DFT results

m-hafnium oxide, O-site C complexed with Hf-site Ca, charge -1, spin 1/2, on the O site with 3 Hf at a mean 2.08 Å, about C1 symmetry, nucleus: Ca with 6 O at 2.20 to 2.41 Å, part of the defect, 2.93 Å from the atom with the most spin by PBEsol on HSE06 geometries (remark: the isotropic part lacks core polarization) -> isotropic hyperfine coupling constant a$_{iso}$ of ⁴³Ca 0.54 MHz, anisotropic ⁴³Ca hyperfine constant b (A∥ = a + 2b) -0.07 MHz